Computed values

We ran r2SCAN on Ag$_{2}$CaZn (space group Cmcm, no. 63) and found that its calcium electric field gradient (V$_{zz}$) is -0.88 ×10²¹ V/m², its asymmetry parameter of the electric field gradient at Ca is 0.55, its magnitude of the Ca quadrupole coupling constant is 0.864 MHz, its maximum calcium nuclear quadrupole resonance (NQR) frequency is 0.179 MHz, its zinc electric field gradient (V$_{zz}$) is 2.79 ×10²¹ V/m² and its asymmetry parameter of the electric field gradient at Zn is 0.69.

We ran r²SCAN+rVV10 on C$_{10}$H$_{16}$O$_{10}$Zn (space group P$\bar{1}$, no. 2) and found that its first-neighbor distance r(H–O) is 0.98 Å, its first-neighbor distance r(H–C) is 1.08 Å, its first-neighbor distance r(C–O) is 1.26 Å and its first-neighbor distance r(Zn–O) is 2.05 Å.

When La$_{3}$N$_{4}$P$_{2}$Ta$_{2}$ (space group I4/mmm, no. 139) is calculated with r2SCAN, the average La Bader charge is 1.81 e, the average Ta Bader charge is 2.10 e, the average P Bader charge is -1.41 e and the average N Bader charge is -1.70 e.

When CoMnO$_{6}$Te (space group P4$_{2}$nm, no. 102) is calculated with r²SCAN+U, the magnitude of the Mn quadrupole coupling constant is 6.07 MHz, the maximum manganese nuclear quadrupole resonance (NQR) frequency is 1.80 MHz, the tellurium electric field gradient (V$_{zz}$) is -1.54 ×10²¹ V/m² and the asymmetry parameter of the electric field gradient at Te is 0.67.

We ran r2SCAN on Ca$_{4}$O$_{6}$Rh (space group R$\bar{3}$c, no. 167) and found that its bulk modulus B$_{0}$ is 121 GPa.

We ran r2SCAN on Ga$_{6}$Pd$_{5}$ (space group Immm, no. 71) and found that its plasma energy is 4.81 eV, its Fermi velocity v$_{F}$ (rms) is 6.28 ×10⁵ m/s, its product of resistivity and mean free path is 14.1 ×10⁻¹⁶ Ω m², its smallest principal plasma frequency is 4.29 eV, its maximum plasma energy ħω_p is 5.21 eV and its resistivity scaling figure of merit ρλ for the best axis is 12.7 ×10⁻¹⁶ Ω m².

When Sr6Sn2NS (space group Fm-3m) is calculated with r²SCAN+rVV10, the free-carrier plasma energy without interband screening is 2.22 eV, the lowest plasmon energy is 5.44 eV, the solar absorptance α$_{s}$ (opaque) is 70 %, the T$_{lum}$ (film thickness 10 nm) is 46 % and the average imaginary part of the interband relative permittivity (800–2500 nm) is 2.7.

When Ag$_{3}$Ba$_{2}$PdSn$_{4}$ (space group P$\bar{4}$m2, no. 115) is calculated with r2SCAN, the color coordinate L* is 75, the a* value is 13, the b* (CIELAB color) is 8 and the C* value in CIELAB color space is 16.